DFT results

| Compound | Symmetry | Case | Theory | Remark | Result |
|---|---|---|---|---|---|
| ordered Sc0.125Al0.875N | Cm | substitutional Li on the Al site (Li_Al), an ordered alloy, on the 2a site with 4 N neighbours at a mean 1.91 Å | DD-RSH-CAM | a lower state may be missing | zero-phonon line (ZPL) for electron capture at q = -1 3.69 eV; d_FC (electron capture, initial charge state -1) 0.79 eV; avg. phonon energy (e⁻ capture at q = -1) 74 meV; lower bound on the Huang–Rhys factor S for electron capture in charge state -1 10.7; classical electron capture barrier ΔE_b (initial charge -1) 2.63 eV; photoluminescence peak energy for radiative recombination of a conduction-band electron with the defect in charge state -1 2.89 eV |
| bare wurtzite ZnO(10-10) surface | - | N atom (in H3N2; bonded to 2 H and N, and to Zn of the surface) of the adsorbed product of the step N2H4 → NHNH2* + H* (N2H4 dissociates at a bond to H), coverage 0.75 per nm² | r2SCAN ΔSCF on r2SCAN+rVV10 geometries | not checked against measurements; the product may have lower forms | N 1s binding energy shift relative to N bonded to 2 H and N in gas-phase N2H4 -0.47 eV; N 1s chemical shift in the initial-state approximation, referenced to nitrogen bonded to 2 H and one N in the free N2H4 molecule 1.73 eV; core-hole screening contribution to the N 1s binding energy shift with respect to N bound to 2 H and another N in gaseous N2H4 -2.20 eV |
| oxidative attack of H2O2 on the Si–Ge bond of the Si(GeH3)(OH)2–GeH3 cluster model of SiGe in water | - | 2 further explicit waters, etchant at 1 mol/L, multistep oxidation | ωB97M-V/C-PCM//B3LYP-D4 | this method missed its lab check; the change with temperature is unreliable; a lower path may exist; ωB97M-V's barriers for Ge and SiGe are far above those from measured etch rates | base-10 logarithm of the per-bond Eyring rate in s⁻¹ at 80 °C and an etchant concentration of 1 mol L⁻¹ -3.6 |
| α-gallium mononitride | - | Li–Fe complex (Li_i–Fe_Ga), charge 0, spin 2, about Cs symmetry, nucleus: Li with 3 N at 1.89 to 1.98 Å, 1 Fe at 2.33 Å and 5 Ga at 2.34 to 2.45 Å, part of the defect, 2.33 Å from the atom with the most spin | DD-PBE0 on HSE06 geometries | - | a_iso(⁷Li) -0.54 MHz; ⁷Li dipolar hyperfine coupling T (A∥ = a_iso + 2T) 2.02 MHz; ⁷Li quadrupolar coupling constant C_Q -0.28 MHz; Voronoi atomic spin population ρ 0.000 electrons |